Calculated properties

* Ba₄CoTaO₈ [Cmmm, #65]: r2SCAN+U mass per unit volume 6.87 g/cc, decomposition energy (negative if stable) -26 meV atom⁻¹
* ScHfFe₄ [F4̄3m, #216]: PBE largest site-resolved magnetic moment 1.86 μB, magnetic polarization J 0.83 T, Fermi-level spin polarization magnitude 11 %, lowest energy among non-FM spin configurations, referenced to FM 93 meV per magnetic atom
* LaWO₃ [Pnma, #62]: r²SCAN E_f -2.6 eV per atom
* Pr₂BeMnO₆ [R3̄, #148]: r²SCAN (remark: 4f moments left out) largest site-resolved magnetic moment 2.44 μB, magnetic polarization J 0.00 T, lowest energy among non-FM spin configurations, referenced to FM -12 meV per magnetic atom
* AsTeS [P2₁/c, #14]: r2SCAN+D4 E_f 0.0 eV per atom
* yttrium metaborate [C2, #5]: r²SCAN total magnetic moment per atom 0.0 μB/atom
* Li₂CoOSe [Pmc2₁, #26]: r²SCAN E_f -1.3 eV per atom
* EuPt₂Si₂ [P4/nmm, #129]: r²SCAN cell volume per atom 18 Å³/atom